With r²SCAN+rVV10, we obtain for a (100)-oriented Cu2Sb-type Fe2As surface (3.7-Å-thick slab) an average DOS within approximately ±0.2 eV of the Fermi level of 0.725 states/eV per atom, a spin polarisation near the Fermi level of -5.65 % and a largest local magnetic moment (spin contribution) of 2.841 μ_B. Calculations on a (110)-oriented orthorhombic B4 Cr1 surface (No. 71) (9.7-Å-thick slab) with PBEsol yield an average DOS within approximately ±0.2 eV of the Fermi level of 0.324 states/eV per atom. Calculations on an ultrathin sheet of rhombohedral Al1 Br1 Cu1 P1 (No. 160) (2L) with LDA yield an average DOS within approximately ±0.2 eV of the Fermi level of 0.484 states/eV per atom. Calculations on the (001) surface of BaPtGe (P213) (6.8 Å film) with PBE (remark: doubtful: the average over energy may be far from the value at the Fermi level itself, and can even change the other way) yield an average DOS within approximately ±0.2 eV of the Fermi level of 0.507 states/eV per atom. With vdW-DF2, we obtain for a (100)-oriented monoclinic WP2 surface (14.8-Å-thick slab) an average DOS within approximately ±0.2 eV of the Fermi level of 0.416 states/eV per atom. Calculations on the (110) surface of TaW3 (Fm-3m) (6.7 Å film) with PBEsol yield an average DOS within approximately ±0.2 eV of the Fermi level of 1.002 states/eV per atom. Calculations on a (001)-oriented orthorhombic Ge2 Th1 surface (No. 63) (7.9-Å-thick slab) with PBEsol yield an average DOS within approximately ±0.2 eV of the Fermi level of 0.393 states/eV per atom. Calculations on a sheet of TaS2 (R-3m) (1 layer) with LDA+SOC yield an average DOS within approximately ±0.2 eV of the Fermi level of 0.529 states/eV per atom.